Computed values

crystal, case, method, remark, result
amorphous Hf49Ti29Al22 oxide, -, r2SCAN+rVV10, a learned potential made the glass, electronic dielectric constant 4.41; static dielectric constant 20.5
melt-quenched amorphous Si0.93Al0.07O0.824N0.761, -, r2SCAN+rVV10, a learned potential made the glass, harmonic heat capacity (100 K) 0.204 J/(g K); harmonic heat capacity (150 K) 0.357 J/(g K); harmonic heat capacity (200 K) 0.494 J/(g K); harmonic heat capacity (250 K) 0.612 J/(g K); harmonic heat capacity (300 K) 0.712 J/(g K); harmonic heat capacity (400 K) 0.864 J/(g K)
a-Y2O3, "C_i, site average", DFT-HSE06, this method failed its lab check; a learned potential made the glass, transition level above valence band (+1/-1) 3.44 eV; transition level below conduction band (+1/-1) 1.71 eV; transition level above valence band (-2/-4) 4.10 eV; transition level below conduction band (-2/-4) 1.05 eV; transition level above valence band (+2/-1) 3.55 eV; transition level below conduction band (+2/-1) 1.61 eV
"a-Se-As (46 at.% As, balance Se)", -, r2SCAN+rVV10, a learned potential made the glass; this method failed its lab check; its conductivities tend to be low, Allen-Feldman thermal conductivity (600 K) 0.160 W/(m K)
a-Si29.8B7.9O44.3N18.1, -, r2SCAN+rVV10, a learned potential made the glass, longitudinal speed of sound 6.90 km/s; transverse speed of sound 4.05 km/s
amorphous niobium aluminum lanthanum oxide (Nb0.37Al0.35La0.28O1.87), -, r2SCAN+rVV10, a learned potential made the glass; this method failed its lab check; its conductivities tend to be low, Allen-Feldman thermal conductivity (100 K) 0.394 W/(m K); Allen-Feldman thermal conductivity (150 K) 0.548 W/(m K); Allen-Feldman thermal conductivity (200 K) 0.659 W/(m K); Allen-Feldman thermal conductivity (250 K) 0.739 W/(m K); Allen-Feldman thermal conductivity (400 K) 0.873 W/(m K); Allen-Feldman thermal conductivity (500 K) 0.916 W/(m K)
a-(La0.61Y0.39)2O3, -, r2SCAN+rVV10, a learned potential made the glass, Cahill-Pohl minimum thermal conductivity at 300 K 0.73 W/(m K); Cahill-Pohl minimum thermal conductivity at high temperature 0.79 W/(m K); longitudinal speed of sound 4.58 km/s; transverse speed of sound 2.30 km/s
a-Sn-In-Si-O (cation ratio Sn:In:Si = 80:12:8), -, r2SCAN+rVV10, a learned potential made the glass, mean Born charge (In) 3.41 e; mean Born charge (O) -2.05 e; mean Born charge (Si) 3.42 e; mean Born charge (Sn) 4.11 e
amorphous tantalum titanium zirconium oxide (Ta0.39Ti0.33Zr0.28O2.195), -, r2SCAN+rVV10, a learned potential made the glass, density 6.163 g/cm³; Young's modulus 113.854 GPa; mean coordination of the cations 5.941; mean bond length 2.016 Å; formation energy -3.278 eV/atom
amorphous Ta56Ga30Hf14 oxide, -, r2SCAN+rVV10, a learned potential made the glass, density 7.08 g/cm³
amorphous Si67La20Zr13 oxide, -, r2SCAN+rVV10, a learned potential made the glass, harmonic heat capacity (500 K) 0.668 J/(g K); harmonic heat capacity (600 K) 0.704 J/(g K)
"a-Si-C-H-O (19 at.% C, 16 at.% H and 7 at.% O, balance Si, 2.292 g/cc)", -, r2SCAN+rVV10, a learned potential made the glass, harmonic heat capacity (100 K) 0.249 J/(g K); harmonic heat capacity (150 K) 0.425 J/(g K); harmonic heat capacity (200 K) 0.574 J/(g K); harmonic heat capacity (250 K) 0.695 J/(g K); harmonic heat capacity (300 K) 0.790 J/(g K); harmonic heat capacity (400 K) 0.922 J/(g K)